- Ti2NbVN4 (space group C2/m), +0.8% biaxial strain in the (100) plane: r2SCAN meta-GGA density of states within about 0.2 eV of the Fermi energy 0.450 states/eV per atom, E_strained − E_unstrained 1.801 meV atom⁻¹, average in-plane normal stress (+ tensile, − compressive) 3.954 GPa
- HfSi5C6 (space group P3m1): r2SCAN meta-GGA calculated band-gap energy 1.34 eV